First-principles data

Compound, Case, Theory, Remark, Result
bare amorphous Al2O3, "Al atom (in C2H6Al; bonded to 2 C, and to 2 O of the surface) of reacted AlMe3 (split into C2H6Al (on Al and O) and CH3 (on Al)), coverage 0.90 per nm²", r2SCAN+rVV10, "one small patch, and a learned potential made the glass; other products may be lower", shortest bond length Al-C 1.93 Å; longest bond length Al-C 2.06 Å; shortest bond length Al-O (to the surface) 1.81 Å; longest bond length Al-O (to the surface) 1.83 Å; height above the adsorbate-free surface's top heavy atom 1.1 Å
"HfO2 (amorphous, 6.7 surface OH per nm²)", "Al atom (in C4H10Al; bonded to 2 C, and to 2 O of the surface) of the adsorbed product of the step O-H* + AlEt3 → O-AlEt2* + C2H6, coverage 0.84 per nm²", r2SCAN+rVV10, "one small patch, and a learned potential made the glass; the product may have lower forms", shortest bond length Al-C 1.96 Å; longest bond length Al-C 1.99 Å; shortest bond length Al-O (to the surface) 1.82 Å; longest bond length Al-O (to the surface) 1.85 Å; height above the adsorbate-free surface's top heavy atom 0.3 Å
gaseous triisopropylaluminium (Al(iPr)3), "Al atom (bonded to 3 C), isolated molecule", r2SCAN+rVV10, -, shortest bond length Al-C 1.97 Å; longest bond length Al-C 1.98 Å
clean Si-Co-Si trilayer-terminated CoSi2(111), "Al atom (bonded to 3 C, and to Si and Co of the surface) of intact adsorbed AlEt3, coverage 0.91 per nm²", r2SCAN+rVV10, "at best metastable, as a reacted form is lower", shortest bond length Al-C 1.98 Å; longest bond length Al-C 2.28 Å; bond length Al-Si (to the surface) 2.56 Å; bond length Al-Co (to the surface) 2.57 Å; height above the adsorbate-free surface's top heavy atom 2.1 Å
α-quartz SiO2(0001) with 9.7 geminal silanols per nm², "Al atom (bonded to 2 C and Cl, and to O of the surface) of intact adsorbed AlMe2Cl, coverage 0.70 per nm²", r2SCAN+rVV10, -, shortest bond length Al-C 1.95 Å; longest bond length Al-C 1.96 Å; bond length Al-Cl 2.20 Å; bond length Al-O (to the surface) 1.95 Å; height above the adsorbate-free surface's top heavy atom 1.8 Å
clean Ru(0001) surface, "Al atom (bonded to 3 C, and to 3 Ru of the surface) of intact adsorbed AlEt3, coverage 0.99 per nm²", r2SCAN+rVV10, "partly dissociated, with a bond stretched by over 18%", shortest bond length Al-C 1.98 Å; longest bond length Al-C 2.34 Å; shortest bond length Al-Ru (to the surface) 2.51 Å; longest bond length Al-Ru (to the surface) 2.55 Å; height above the adsorbate-free surface's top heavy atom 2.0 Å
clean RuAl(110), "Al atom (in C2H6Al; bonded to 2 C, and to 2 Ru of the surface) of reacted AlMe2Cl (split into C2H6Al (on Ru) and Cl (on Al and Ru)), coverage 1.00 per nm²", r2SCAN+rVV10, other products may be lower, shortest bond length Al-C 1.95 Å; longest bond length Al-C 2.16 Å; shortest bond length Al-Ru (to the surface) 2.44 Å; longest bond length Al-Ru (to the surface) 2.48 Å; height above the adsorbate-free surface's top heavy atom 2.0 Å
clean Mo(110) surface, "Al atom (in C4H10Al; bonded to 2 C, and to 4 Mo of the surface) of reacted AlEt3 (split into C4H10Al (on Mo) and C2H5 (on Mo)), coverage 0.89 per nm²", r2SCAN+rVV10, other products may be lower, shortest bond length Al-C 1.98 Å; longest bond length Al-C 2.09 Å; shortest bond length Al-Mo (to the surface) 2.64 Å; longest bond length Al-Mo (to the surface) 3.06 Å; height above the adsorbate-free surface's top heavy atom 2.2 Å